Relaxed structures from a DFT study of the reaction O-H* + Ni(iPr-amd)2 → O-Ni(iPr-amd)* + HiPr-amd (first ligand exchange; iPr-amd = N,N'-diisopropylacetamidinato) on α-cristobalite SiO2(101) with 4.9 single silanols per nm²

They can include metastable forms and reference structures, such as a clean host or a free molecule. Learned potentials proposed many of the starting structures, and made any amorphous part.

A slab (C8H32N2NiO64Si32, net moment 2 μB), relaxed in r2SCAN+rVV10 with the first 40 atoms held:
139
Lattice="12.8567 0 0 -2.0524 12.6918 0 0 0 27.5" pbc="T T F"
H 7.08 2.814 6
H 3.353 5.987 6
H -0.375 9.16 6
H 8.755 12.333 6
H 1.73 0.184 6.474
H 10.859 3.357 6.474
H 7.132 6.53 6.474
H 3.405 9.703 6.474
O 5.86 1.102 7.332
O 2.133 4.275 7.332
O 11.262 7.448 7.332
O 7.535 10.621 7.332
Si 6.589 2.542 7.355
Si 2.862 5.715 7.355
Si -0.866 8.888 7.355
Si 8.264 12.061 7.355
Si 2.254 0.295 7.843
O 9.267 0.518 7.773
Si 11.383 3.467 7.843
O 5.539 3.691 7.773
Si 7.656 6.64 7.843
O 1.812 6.864 7.773
Si 3.929 9.813 7.843
O 10.941 10.037 7.773
O 0 2.816 7.898
O 9.129 5.989 7.898
O 5.402 9.162 7.898
O 1.675 12.335 7.898
Si 5.232 0.017 8.345
O 2.383 1.84 8.29
Si 1.505 3.19 8.345
O 11.512 5.013 8.29
Si 10.634 6.363 8.345
O 7.785 8.186 8.29
Si 6.907 9.536 8.345
O 4.058 11.358 8.29
O 7.806 2.577 8.414
O 4.078 5.75 8.414
O 0.351 8.923 8.414
O 9.481 12.096 8.414
Si 9.106 1.72 8.852
O 10.407 2.675 8.866
Si 5.376 4.892 8.859
O 6.681 5.846 8.864
Si 1.648 8.063 8.853
O 2.954 9.017 8.863
Si 10.783 11.238 8.858
O -0.776 12.198 8.862
O 5.205 0.673 9.823
O 1.53 3.86 9.805
O 10.652 7 9.825
O 6.952 10.172 9.823
O 1.441 7.467 10.339
O 8.914 1.151 10.357
O 5.188 4.346 10.374
O 10.613 10.675 10.364
O 0.101 2.155 11.187
Si 0.853 3.593 11.235
O 9.194 5.331 11.236
O 5.489 8.48 11.208
Si 6.269 9.899 11.249
Si 4.56 0.413 11.282
Si 9.979 6.752 11.263
O 1.755 11.68 11.266
O -0.199 4.773 11.569
O 8.963 7.961 11.6
O 5.227 11.096 11.558
O 3.554 1.603 11.705
Si 9.393 1.349 11.892
Si 5.638 4.541 11.92
Si 1.909 7.688 11.875
Si 11.093 10.877 11.905
O 10.876 0.78 12.137
O 3.388 7.075 12.104
O 7.117 3.948 12.174
O 2.038 9.24 12.244
O -0.3 10.277 12.177
O 5.792 0.46 12.346
O 9.462 2.908 12.302
O 2.016 3.649 12.349
O 5.753 6.102 12.333
O -1.679 12.448 12.288
Si 12.429 1.15 12.354
Si 8.668 4.311 12.389
O 11.134 6.766 12.396
Si 4.919 7.482 12.361
O 7.411 9.938 12.393
Si 1.264 10.655 12.455
Si -0.404 5.888 12.729
Si 8.748 9.09 12.745
Si 5.02 12.236 12.677
O 8.366 0.5 12.826
Si 3.298 2.77 12.805
O 0.871 6.876 12.823
O 10.011 10.091 12.83
O 4.597 3.741 12.867
O -0.192 1.909 13.782
O 8.933 5.019 13.838
O 5.103 8.254 13.796
O 1.594 11.278 13.869
H 0.735 1.927 14.076
H 9.857 5.007 14.129
O -0.752 5.135 14.135
H 4.721 10.502 14.075
O 4.65 11.47 14.096
O 2.809 2.204 14.238
H -0.445 4.224 14.221
H 6.001 8.23 14.156
O 8.408 8.366 14.166
H 8.739 7.468 14.288
H 6.989 2.242 14.381
H 3.166 1.484 14.801
Ni 2.756 12.188 14.975
H -0.696 11.961 15.105
C 6.919 2.684 15.378
H 6.049 3.344 15.384
H 8.213 0.242 15.505
H 7.812 3.286 15.548
H 0.759 0.748 15.881
C -0.952 12.422 16.062
N 5.589 0.8 16.159
N 3.452 0.305 16.282
C 6.786 1.587 16.429
C 8.023 0.698 16.475
H 0.835 10.382 16.522
H -1.779 11.866 16.506
H 8.897 1.292 16.748
C 4.472 0.904 16.887
C 0.262 12.41 16.978
H 5.849 12.593 17.211
H 6.681 2.062 17.411
C 0.617 10.986 17.406
H 2.079 0.303 17.877
H -0.213 10.524 17.944
H 4.644 2.676 18.055
H 1.495 10.98 18.055
C 4.397 1.622 18.198
H 3.401 1.561 18.627
H 5.116 1.213 18.91

A slab (C8H32N2NiO64Si32), relaxed in r2SCAN+rVV10 with the first 40 atoms held:
139
Lattice="12.8567 0 0 -2.0524 12.6918 0 0 0 27.5" pbc="T T F"
H 7.08 2.814 6
H 3.353 5.987 6
H -0.375 9.16 6
H 8.755 12.333 6
H 1.73 0.184 6.474
H 10.859 3.357 6.474
H 7.132 6.53 6.474
H 3.405 9.703 6.474
O 5.86 1.102 7.332
O 2.133 4.275 7.332
O 11.262 7.448 7.332
O 7.535 10.621 7.332
Si 6.589 2.542 7.355
Si 2.862 5.715 7.355
Si -0.866 8.888 7.355
Si 8.264 12.061 7.355
Si 2.254 0.295 7.843
O 9.267 0.518 7.773
Si 11.383 3.467 7.843
O 5.539 3.691 7.773
Si 7.656 6.64 7.843
O 1.812 6.864 7.773
Si 3.929 9.813 7.843
O 10.941 10.037 7.773
O 0 2.816 7.898
O 9.129 5.989 7.898
O 5.402 9.162 7.898
O 1.675 12.335 7.898
Si 5.232 0.017 8.345
O 2.383 1.84 8.29
Si 1.505 3.19 8.345
O 11.512 5.013 8.29
Si 10.634 6.363 8.345
O 7.785 8.186 8.29
Si 6.907 9.536 8.345
O 4.058 11.358 8.29
O 7.806 2.577 8.414
O 4.078 5.75 8.414
O 0.351 8.923 8.414
O 9.481 12.096 8.414
Si 9.106 1.72 8.854
O 10.407 2.675 8.866
Si 5.376 4.893 8.861
O 6.681 5.846 8.863
Si 1.648 8.061 8.85
O 2.952 9.017 8.863
Si 10.787 11.238 8.861
O -0.777 12.202 8.861
O 5.186 0.688 9.811
O 1.526 3.872 9.799
O 10.647 7.001 9.826
O 6.941 10.183 9.821
O 1.437 7.437 10.323
O 8.919 1.15 10.362
O 5.193 4.351 10.378
O 10.652 10.675 10.372
O 0.089 2.193 11.195
Si 0.842 3.63 11.229
O 5.475 8.51 11.216
Si 4.552 0.469 11.279
O 9.175 5.36 11.256
Si 9.97 6.775 11.265
Si 6.263 9.924 11.252
O 1.761 11.734 11.332
O -0.21 4.813 11.552
O 8.966 7.997 11.593
O 5.221 11.124 11.569
O 3.548 1.666 11.68
Si 9.397 1.364 11.896
Si 5.635 4.563 11.926
Si 1.907 7.69 11.852
Si -1.738 10.904 11.917
O 3.384 7.074 12.096
O 10.88 0.804 12.158
O 7.107 3.962 12.198
O 2.045 9.252 12.155
O 5.818 0.559 12.299
O 9.453 2.926 12.292
O 2.003 3.702 12.344
O 5.76 6.128 12.321
O -0.278 10.325 12.25
O -1.671 12.481 12.271
Si 12.435 1.18 12.361
Si 8.66 4.328 12.402
O 11.123 6.795 12.401
Si 4.909 7.499 12.359
O 7.41 9.968 12.39
Si 1.307 10.661 12.495
Si -0.41 5.918 12.723
Si 8.753 9.125 12.74
Si 5.001 12.292 12.653
O 8.374 0.51 12.839
Si 3.283 2.816 12.798
O 0.863 6.907 12.819
O 10.016 10.127 12.829
O 4.583 3.784 12.879
O -0.173 1.929 13.792
O 5.072 8.266 13.799
O 8.933 5.013 13.859
O 1.715 11.146 13.934
H 4.564 10.566 14.045
H 0.764 1.984 14.055
H 9.861 5.012 14.138
O -0.755 5.156 14.125
O 4.544 11.537 14.067
O 2.787 2.223 14.215
H -0.436 4.248 14.213
H 5.969 8.264 14.161
O 8.417 8.404 14.163
H 8.764 7.515 14.295
H 7.269 2.192 14.5
H 3.158 1.477 14.755
H -0.487 11.552 14.887
Ni 2.848 12.204 14.925
H 8.287 0.039 15.511
H 0.866 0.368 15.502
C 7.195 2.564 15.523
H 6.392 3.302 15.552
H 8.134 3.062 15.772
C -0.773 12.094 15.787
N 3.564 0.29 16.007
N 5.666 0.768 16.118
H -1.556 11.533 16.3
H 1.219 10.279 16.354
C 8.065 0.408 16.51
C 6.92 1.413 16.484
C 4.527 0.913 16.742
C 0.434 12.255 16.695
H 8.964 0.89 16.9
H 5.772 12.248 17.148
C 0.932 10.903 17.202
H 6.81 1.817 17.497
H 2.193 0.172 17.561
H 0.146 10.393 17.762
H 1.8 11.02 17.857
C 4.264 1.642 18.017
H 3.264 2.073 17.997
H 4.985 2.442 18.172
H 4.321 0.962 18.871

A slab (C8H32N2NiO64Si32, net moment 2 μB), relaxed in r2SCAN+rVV10 with the first 40 atoms held:
139
Lattice="12.8567 0 0 -2.0524 12.6918 0 0 0 27.5" pbc="T T F"
H 7.08 2.814 6
H 3.353 5.987 6
H -0.375 9.16 6
H 8.755 12.333 6
H 1.73 0.184 6.474
H 10.859 3.357 6.474
H 7.132 6.53 6.474
H 3.405 9.703 6.474
O 5.86 1.102 7.332
O 2.133 4.275 7.332
O 11.262 7.448 7.332
O 7.535 10.621 7.332
Si 6.589 2.542 7.355
Si 2.862 5.715 7.355
Si -0.866 8.888 7.355
Si 8.264 12.061 7.355
Si 2.254 0.295 7.843
O 9.267 0.518 7.773
Si 11.383 3.467 7.843
O 5.539 3.691 7.773
Si 7.656 6.64 7.843
O 1.812 6.864 7.773
Si 3.929 9.813 7.843
O 10.941 10.037 7.773
O 0 2.816 7.898
O 9.129 5.989 7.898
O 5.402 9.162 7.898
O 1.675 12.335 7.898
Si 5.232 0.017 8.345
O 2.383 1.84 8.29
Si 1.505 3.19 8.345
O 11.512 5.013 8.29
Si 10.634 6.363 8.345
O 7.785 8.186 8.29
Si 6.907 9.536 8.345
O 4.058 11.358 8.29
O 7.806 2.577 8.414
O 4.078 5.75 8.414
O 0.351 8.923 8.414
O 9.481 12.096 8.414
Si 9.105 1.72 8.852
O 10.407 2.675 8.866
Si 5.377 4.893 8.859
O 6.681 5.846 8.864
Si 1.648 8.063 8.853
O 2.954 9.016 8.863
Si 10.783 11.238 8.858
O -0.776 12.198 8.862
O 5.205 0.673 9.823
O 1.53 3.857 9.806
O 10.652 6.999 9.826
O 6.952 10.172 9.823
O 1.441 7.47 10.341
O 8.911 1.151 10.356
O 5.189 4.345 10.373
O 10.613 10.674 10.364
O 0.099 2.154 11.188
Si 0.852 3.59 11.237
O 9.197 5.327 11.237
O 5.49 8.479 11.207
Si 6.27 9.897 11.249
Si 4.56 0.41 11.281
Si 9.98 6.75 11.264
O 1.756 11.677 11.265
O -0.197 4.773 11.57
O 8.963 7.957 11.602
O 5.228 11.094 11.559
O 3.553 1.6 11.705
Si 9.391 1.346 11.89
Si 5.64 4.54 11.919
Si 1.91 7.689 11.877
Si 11.094 10.876 11.904
O 10.875 0.774 12.13
O 3.389 7.076 12.104
O 7.118 3.946 12.173
O -0.3 10.275 12.175
O 5.792 0.458 12.346
O 9.463 2.905 12.303
O 5.754 6.101 12.333
O 2.039 9.241 12.25
O -1.678 12.446 12.288
Si 12.426 1.147 12.352
O 2.014 3.643 12.352
Si 8.67 4.308 12.389
O 11.135 6.765 12.396
Si 4.921 7.481 12.361
O 7.412 9.936 12.393
Si 1.263 10.655 12.456
Si -0.402 5.888 12.73
Si 8.749 9.088 12.746
Si 5.019 12.234 12.678
O 8.365 0.498 12.826
Si 3.3 2.767 12.804
O 0.872 6.876 12.824
O 10.012 10.089 12.829
O 4.597 3.74 12.864
O -0.202 1.903 13.782
O 8.933 5.014 13.839
O 5.105 8.254 13.796
O 1.588 11.283 13.869
H 0.721 1.907 14.089
H 9.857 5.002 14.132
O -0.75 5.135 14.136
H 4.725 10.499 14.077
O 4.65 11.467 14.096
O 2.82 2.202 14.241
H -0.442 4.224 14.223
H 6.003 8.228 14.157
O 8.411 8.365 14.168
H 8.74 7.468 14.289
H 6.961 2.232 14.383
H 3.185 1.477 14.788
Ni 2.754 12.177 14.985
H -0.77 12.109 15.116
C 6.886 2.675 15.379
H 6.004 3.32 15.385
H 8.209 0.245 15.507
H 7.769 3.294 15.543
H 0.789 0.883 15.987
C -0.981 12.528 16.102
N 5.587 0.777 16.178
N 3.454 0.273 16.307
C 6.775 1.581 16.435
H 0.714 10.376 16.398
C 8.024 0.709 16.475
H -1.831 11.996 16.531
H 8.894 1.316 16.732
C 4.468 0.881 16.907
C 0.248 12.397 16.989
H 5.869 12.609 17.22
C 0.535 10.932 17.321
H 6.671 2.059 17.415
H -0.312 10.479 17.84
H 2.112 0.243 17.928
H 1.419 10.842 17.957
H 4.629 2.663 18.062
C 4.394 1.608 18.214
H 3.402 1.54 18.65
H 5.123 1.211 18.923

A slab (C8H32N2NiO64Si32), relaxed in r2SCAN+rVV10 with the first 40 atoms held:
139
Lattice="12.8567 0 0 -2.0524 12.6918 0 0 0 27.5" pbc="T T F"
H 7.08 2.814 6
H 3.353 5.987 6
H -0.375 9.16 6
H 8.755 12.333 6
H 1.73 0.184 6.474
H 10.859 3.357 6.474
H 7.132 6.53 6.474
H 3.405 9.703 6.474
O 5.86 1.102 7.332
O 2.133 4.275 7.332
O 11.262 7.448 7.332
O 7.535 10.621 7.332
Si 6.589 2.542 7.355
Si 2.862 5.715 7.355
Si -0.866 8.888 7.355
Si 8.264 12.061 7.355
Si 2.254 0.295 7.843
O 9.267 0.518 7.773
Si 11.383 3.467 7.843
O 5.539 3.691 7.773
Si 7.656 6.64 7.843
O 1.812 6.864 7.773
Si 3.929 9.813 7.843
O 10.941 10.037 7.773
O 0 2.816 7.898
O 9.129 5.989 7.898
O 5.402 9.162 7.898
O 1.675 12.335 7.898
Si 5.232 0.017 8.345
O 2.383 1.84 8.29
Si 1.505 3.19 8.345
O 11.512 5.013 8.29
Si 10.634 6.363 8.345
O 7.785 8.186 8.29
Si 6.907 9.536 8.345
O 4.058 11.358 8.29
O 7.806 2.577 8.414
O 4.078 5.75 8.414
O 0.351 8.923 8.414
O 9.481 12.096 8.414
Si 1.648 8.062 8.85
Si 9.106 1.719 8.856
O 10.407 2.676 8.866
Si 5.377 4.893 8.86
O 6.682 5.847 8.863
O 2.953 9.017 8.863
Si 10.786 11.237 8.859
O -0.777 12.201 8.861
O 5.189 0.692 9.809
O 1.513 3.867 9.8
O 10.647 6.996 9.829
O 6.945 10.187 9.818
O 1.443 7.449 10.328
O 8.928 1.148 10.365
O 5.197 4.354 10.378
O 10.643 10.664 10.365
O 0.079 2.206 11.233
Si 0.835 3.64 11.236
O 5.476 8.516 11.208
Si 6.263 9.929 11.247
Si 4.545 0.48 11.274
O 9.183 5.355 11.269
Si 9.972 6.773 11.271
O 1.745 11.748 11.32
O -0.21 4.831 11.555
O 8.962 7.992 11.593
O 5.221 11.128 11.56
O 3.55 1.688 11.668
Si 9.398 1.357 11.905
Si 5.641 4.571 11.925
Si 1.914 7.71 11.856
Si -1.741 10.892 11.906
O 3.388 7.088 12.104
O 10.88 0.797 12.181
O 7.109 3.964 12.204
O 2.058 9.273 12.16
O -0.281 10.308 12.226
O 5.809 0.557 12.299
O 9.453 2.919 12.3
O 2.006 3.728 12.338
O 5.767 6.138 12.315
O -1.668 12.469 12.253
Si 12.438 1.166 12.382
Si 8.663 4.322 12.412
O 11.122 6.801 12.411
Si 4.915 7.508 12.357
O 7.41 9.97 12.386
Si 1.294 10.675 12.484
Si 4.992 12.29 12.649
Si -0.403 5.935 12.728
Si 8.75 9.123 12.738
O 8.366 0.507 12.842
Si 3.283 2.837 12.788
O 0.866 6.931 12.82
O 10.016 10.12 12.826
O 4.586 3.8 12.877
O -0.149 1.86 13.834
O 5.089 8.28 13.793
O 8.931 4.999 13.874
O 1.67 11.192 13.922
H 4.57 10.547 14.035
H 0.793 1.919 14.08
O -0.728 5.177 14.137
O 4.527 11.518 14.054
O 2.788 2.242 14.2
H -0.372 4.287 14.246
H 9.858 4.997 14.155
H 5.987 8.272 14.152
O 8.407 8.406 14.162
H 8.76 7.521 14.304
H 7.336 2.094 14.64
H 3.209 1.519 14.758
Ni 2.848 12.198 14.91
H -0.188 12.104 15.341
H 6.211 12.562 15.587
C 7.264 2.429 15.676
H 6.491 3.198 15.725
N 3.563 0.359 15.898
H 8.219 2.88 15.954
N 5.665 0.672 16.188
C 0.247 12.421 16.293
H 1.279 1.653 16.415
C 8.041 0.209 16.597
C 6.934 1.255 16.593
H 1.118 10.473 16.605
C 4.498 0.897 16.734
H 0.323 0.268 16.94
H 8.95 0.64 17.017
C 1.323 0.705 16.953
C 0.474 11.174 17.138
H 5.705 12.035 17.198
H -0.475 10.678 17.348
H 6.829 1.63 17.618
H 3.448 2.419 17.776
H 1.582 0.906 17.993
C 4.201 1.657 17.981
H 0.943 11.425 18.094
H 5.089 2.137 18.382
H 3.793 0.99 18.744

A slab (C8H32N2NiO64Si32, net moment 2 μB), relaxed in r2SCAN+rVV10 with the first 40 atoms held:
139
Lattice="12.8567 0 0 -2.0524 12.6918 0 0 0 27.5" pbc="T T F"
H 7.08 2.814 6
H 3.353 5.987 6
H -0.375 9.16 6
H 8.755 12.333 6
H 1.73 0.184 6.474
H 10.859 3.357 6.474
H 7.132 6.53 6.474
H 3.405 9.703 6.474
O 5.86 1.102 7.332
O 2.133 4.275 7.332
O 11.262 7.448 7.332
O 7.535 10.621 7.332
Si 6.589 2.542 7.355
Si 2.862 5.715 7.355
Si -0.866 8.888 7.355
Si 8.264 12.061 7.355
Si 2.254 0.295 7.843
O 9.267 0.518 7.773
Si 11.383 3.467 7.843
O 5.539 3.691 7.773
Si 7.656 6.64 7.843
O 1.812 6.864 7.773
Si 3.929 9.813 7.843
O 10.941 10.037 7.773
O 0 2.816 7.898
O 9.129 5.989 7.898
O 5.402 9.162 7.898
O 1.675 12.335 7.898
Si 5.232 0.017 8.345
O 2.383 1.84 8.29
Si 1.505 3.19 8.345
O 11.512 5.013 8.29
Si 10.634 6.363 8.345
O 7.785 8.186 8.29
Si 6.907 9.536 8.345
O 4.058 11.358 8.29
O 7.806 2.577 8.414
O 4.078 5.75 8.414
O 0.351 8.923 8.414
O 9.481 12.096 8.414
Si 9.107 1.719 8.854
O 10.407 2.676 8.866
Si 5.377 4.893 8.859
O 6.681 5.846 8.864
Si 1.649 8.064 8.853
O 2.954 9.017 8.863
Si 10.783 11.237 8.857
O -0.777 12.198 8.862
O 5.207 0.677 9.82
O 1.513 3.858 9.805
O 10.651 7 9.826
O 6.951 10.177 9.82
O 1.446 7.473 10.341
O 8.928 1.15 10.361
O 5.192 4.347 10.374
O 10.609 10.664 10.358
O 0.089 2.179 11.236
Si 0.844 3.614 11.243
O 9.195 5.338 11.247
O 5.48 8.497 11.208
Si 6.265 9.913 11.246
Si 4.552 0.433 11.277
Si 9.975 6.761 11.264
O 1.737 11.705 11.266
O -0.201 4.803 11.572
O 8.955 7.969 11.593
O 5.226 11.114 11.552
O 3.557 1.638 11.684
Si 9.397 1.352 11.9
Si 5.644 4.553 11.919
Si 1.913 7.707 11.876
Si 11.093 10.872 11.896
O 3.389 7.089 12.115
O 10.877 0.782 12.17
O 7.118 3.954 12.181
O 2.049 9.263 12.233
O -0.301 10.269 12.165
O 5.782 0.474 12.346
O 9.464 2.913 12.302
O 2.02 3.689 12.34
O 5.76 6.117 12.32
O -1.674 12.444 12.264
Si 12.435 1.144 12.383
Si 8.67 4.315 12.397
O 11.127 6.788 12.4
Si 4.922 7.494 12.361
O 7.407 9.951 12.39
Si 1.256 10.669 12.45
Si -0.405 5.918 12.732
Si 8.742 9.098 12.74
Si 5.011 12.249 12.675
O 8.357 0.511 12.83
Si 3.297 2.799 12.79
O 0.868 6.908 12.826
O 10.01 10.094 12.826
O 4.6 3.763 12.87
O -0.165 1.839 13.837
O 5.114 8.261 13.798
O 8.931 5.013 13.851
O 1.573 11.298 13.863
H 0.772 1.889 14.099
H 9.855 5.003 14.143
O -0.751 5.172 14.143
H 4.713 10.51 14.072
O 4.632 11.477 14.089
O 2.802 2.222 14.212
H 6.015 8.24 14.151
O 8.399 8.374 14.16
H -0.398 4.283 14.264
H 8.738 7.481 14.289
H 7.061 2.177 14.492
H 3.194 1.528 14.804
Ni 2.741 12.205 14.962
C 6.969 2.602 15.495
H 6.11 3.276 15.49
H 8.188 0.117 15.6
H 7.867 3.188 15.699
H -0.466 12.401 15.699
N 3.409 0.44 16.152
N 5.578 0.742 16.217
H 1.374 2.148 16.445
C 6.791 1.489 16.525
C 2.066 0.091 16.607
C 8.004 0.569 16.574
C 4.417 0.943 16.856
H 8.891 1.138 16.857
H 0.169 1.011 17.055
C 1.226 1.279 17.088
H 0.578 10.785 17.21
H 5.804 12.46 17.3
H 6.681 1.955 17.511
C 0.036 11.64 17.618
H -0.981 11.32 17.853
H 4.29 2.735 18.003
H 1.46 1.57 18.113
C 4.308 1.654 18.169
H 0.519 11.941 18.55
H 3.395 1.381 18.686
H 5.161 1.429 18.808

A slab (C8H32N2NiO64Si32, net moment 2 μB), relaxed in r2SCAN+rVV10 with the first 40 atoms held:
139
Lattice="12.8567 0 0 -2.0524 12.6918 0 0 0 27.5" pbc="T T F"
H 7.08 2.814 6
H 3.353 5.987 6
H -0.375 9.16 6
H 8.755 12.333 6
H 1.73 0.184 6.474
H 10.859 3.357 6.474
H 7.132 6.53 6.474
H 3.405 9.703 6.474
O 5.86 1.102 7.332
O 2.133 4.275 7.332
O 11.262 7.448 7.332
O 7.535 10.621 7.332
Si 6.589 2.542 7.355
Si 2.862 5.715 7.355
Si -0.866 8.888 7.355
Si 8.264 12.061 7.355
Si 2.254 0.294 7.843
O 9.266 0.518 7.774
Si 11.383 3.467 7.843
O 5.539 3.691 7.774
Si 7.656 6.64 7.843
O 1.812 6.864 7.774
Si 3.929 9.813 7.843
O 10.942 10.037 7.774
O 0 2.816 7.898
O 9.129 5.989 7.898
O 5.402 9.162 7.898
O 1.675 12.335 7.898
Si 5.232 0.017 8.345
O 2.383 1.84 8.29
Si 1.505 3.19 8.345
O 11.512 5.013 8.29
Si 10.634 6.363 8.345
O 7.785 8.186 8.29
Si 6.907 9.536 8.345
O 4.058 11.358 8.29
O 7.806 2.577 8.414
O 4.078 5.75 8.414
O 0.351 8.923 8.414
O 9.48 12.096 8.414
Si 1.649 8.065 8.847
Si 10.779 11.241 8.844
Si 9.104 1.715 8.861
O 10.407 2.673 8.863
Si 5.377 4.894 8.856
O 6.682 5.846 8.864
O 2.952 9.019 8.867
O -0.772 12.191 8.866
O 5.256 0.681 9.815
O 1.538 3.827 9.825
O 10.632 6.982 9.838
O 6.961 10.162 9.824
O 1.421 7.496 10.343
O 10.578 10.665 10.34
O 8.928 1.131 10.359
O 5.173 4.354 10.365
O 0.072 2.146 11.214
O 5.505 8.494 11.244
O 1.824 11.656 11.198
Si 4.637 0.408 11.274
Si 0.865 3.558 11.26
O 9.234 5.315 11.32
Si 10 6.742 11.303
Si 6.295 9.913 11.267
O -0.146 4.767 11.606
O 5.27 11.114 11.571
O 3.59 1.574 11.66
O 8.991 7.949 11.664
Si 9.387 1.307 11.907
Si 5.651 4.536 11.903
Si 1.944 7.662 11.863
Si 11.075 10.872 11.86
O 3.418 7.046 12.027
O 10.881 0.728 12.144
O 7.117 3.9 12.11
O -0.3 10.244 12.063
O 9.478 2.872 12.296
O 5.767 6.086 12.348
O 2.069 9.23 12.272
Si 1.247 10.61 12.271
O -1.635 12.43 12.257
O 5.8 0.396 12.381
Si 12.425 1.114 12.364
O 2.01 3.544 12.397
Si 8.658 4.258 12.416
O 11.193 6.77 12.397
Si 4.941 7.472 12.372
O 7.449 9.917 12.399
Si 3.344 2.716 12.791
O 4.601 3.734 12.838
Si -0.36 5.889 12.756
O 0.917 6.885 12.84
Si 8.787 9.096 12.798
O 10.06 10.097 12.839
Si 5.038 12.169 12.793
O 8.373 0.482 12.854
O 1.477 11.353 13.74
O -0.177 1.799 13.826
O 5.12 8.139 13.843
O 8.781 4.883 13.909
H 5.01 9.097 13.945
H 0.749 1.821 14.111
O 4.715 11.37 14.137
O 2.99 2.066 14.229
H 9.663 5.11 14.222
O -0.666 5.169 14.183
H -0.414 4.243 14.267
O 8.663 8.478 14.287
H 5.95 2.356 14.351
H 0.75 11.3 14.373
H 7.874 7.962 14.474
H 3.634 1.506 14.738
Ni 3.114 11.571 15.049
H 7.2 1.381 15.13
C 6.463 2.171 15.292
H -0.259 9.814 15.252
H 6.998 3.081 15.568
N 4.681 0.633 15.92
H -0.923 11.322 15.94
C -0.492 10.345 16.182
H 1.772 8.741 16.29
C 5.497 1.763 16.393
N 1.718 11.402 16.482
H 4.835 2.616 16.606
H -1.266 9.759 16.68
C 1.779 12.686 16.755
C 0.755 10.478 17.062
C 1.425 9.125 17.253
H 6.927 0.55 17.456
H 1.96 0.547 17.616
C 6.274 1.403 17.658
H 0.726 8.4 17.673
C 3.025 0.677 17.818
H 3.241 1.743 17.846
H 2.287 9.207 17.916
H 6.9 2.24 17.972
H 0.441 10.858 18.043
H 5.616 1.142 18.488
H 3.225 0.249 18.802

A slab (C8H32N2NiO64Si32, net moment 2 μB), relaxed in r2SCAN+rVV10 with the first 40 atoms held:
139
Lattice="12.8567 0 0 -2.0524 12.6918 0 0 0 27.5" pbc="T T F"
H 7.08 2.814 6
H 3.353 5.987 6
H -0.375 9.16 6
H 8.755 12.333 6
H 1.73 0.184 6.474
H 10.859 3.357 6.474
H 7.132 6.53 6.474
H 3.405 9.703 6.474
O 5.86 1.102 7.332
O 2.133 4.275 7.332
O 11.262 7.448 7.332
O 7.535 10.621 7.332
Si 6.589 2.542 7.355
Si 2.862 5.715 7.355
Si -0.866 8.888 7.355
Si 8.264 12.061 7.355
Si 2.254 0.295 7.843
O 9.267 0.518 7.773
Si 11.383 3.467 7.843
O 5.539 3.691 7.773
Si 7.656 6.64 7.843
O 1.812 6.864 7.773
Si 3.929 9.813 7.843
O 10.941 10.037 7.773
O 0 2.816 7.898
O 9.129 5.989 7.898
O 5.402 9.162 7.898
O 1.675 12.335 7.898
Si 5.232 0.017 8.345
O 2.383 1.84 8.29
Si 1.505 3.19 8.345
O 11.512 5.013 8.29
Si 10.634 6.363 8.345
O 7.785 8.186 8.29
Si 6.907 9.536 8.345
O 4.058 11.358 8.29
O 7.806 2.577 8.414
O 4.078 5.75 8.414
O 0.351 8.923 8.414
O 9.481 12.096 8.414
Si 10.775 11.239 8.843
Si 9.106 1.718 8.854
O 10.407 2.676 8.862
Si 5.376 4.893 8.858
O 6.682 5.844 8.865
Si 1.648 8.068 8.855
O 2.956 9.016 8.865
O -0.773 12.188 8.865
O 5.289 0.635 9.835
O 1.54 3.829 9.825
O 10.638 6.986 9.835
O 6.973 10.148 9.828
O 10.521 10.666 10.328
O 8.927 1.141 10.351
O 5.167 4.35 10.368
O 1.427 7.544 10.369
O 0.08 2.141 11.205
O 1.772 11.64 11.207
Si 4.64 0.351 11.28
Si 0.87 3.554 11.259
O 9.195 5.335 11.289
Si 9.987 6.747 11.292
O 5.487 8.506 11.263
Si 6.299 9.913 11.267
O 5.297 11.143 11.541
O 3.617 1.56 11.609
O -0.142 4.757 11.616
O 8.985 7.959 11.651
Si 11.053 10.859 11.839
Si 9.393 1.343 11.89
Si 5.635 4.529 11.911
Si 1.914 7.709 11.905
O -0.34 10.192 11.961
O 10.875 0.742 12.134
O 7.106 3.908 12.125
O 3.389 7.092 12.077
O -1.644 12.42 12.231
Si 12.425 1.103 12.348
O 9.492 2.909 12.27
Si 1.166 10.638 12.323
O 5.77 0.318 12.433
O 2.025 3.531 12.393
Si 8.649 4.28 12.399
O 5.726 6.082 12.354
O 11.167 6.742 12.4
Si 4.924 7.484 12.392
O 2.012 9.26 12.385
O 7.435 9.906 12.415
Si 3.354 2.68 12.745
O 8.355 0.554 12.838
O 4.596 3.708 12.849
Si -0.374 5.88 12.761
Si 8.783 9.093 12.799
O 10.039 10.11 12.84
Si 5.081 12.177 12.778
O 0.889 6.888 12.851
O 1.231 11.488 13.714
O -0.184 1.793 13.811
O 8.786 4.916 13.888
O 5.131 8.144 13.865
H 5.179 9.11 13.929
H 0.738 1.788 14.107
O 4.955 11.325 14.128
H 3.29 0.984 14.175
O 3.031 1.918 14.156
H -0.456 4.216 14.247
H 9.676 5.124 14.197
O -0.671 5.154 14.188
O 8.676 8.451 14.279
H 7.969 7.817 14.429
H 5.859 1.902 14.531
H 1.358 11.05 14.577
H 0.562 8.978 14.994
H 2.16 8.336 15.407
Ni 3.671 11.203 15.369
C 6.257 2.044 15.535
H 7.205 1.504 15.605
H 6.456 3.107 15.672
C 1.187 8.623 15.816
H 0.713 7.729 16.221
N 5.028 0.124 16.343
N 2.104 10.813 16.346
H 4.345 2.093 16.494
C 5.285 1.536 16.59
C 1.998 12.095 16.815
C 1.359 9.684 16.894
H 0.366 10.028 17.209
H -0.08 12.288 17.233
C 0.877 12.567 17.678
H 2.96 0.954 17.804
H 3.073 8.743 17.806
C 5.855 1.731 17.994
H 6.791 1.179 18.095
C 2.092 9.118 18.109
H 6.06 2.788 18.174
H 1.529 8.294 18.551
H 0.925 12.096 18.662
H 5.166 1.378 18.763
H 2.243 9.883 18.873
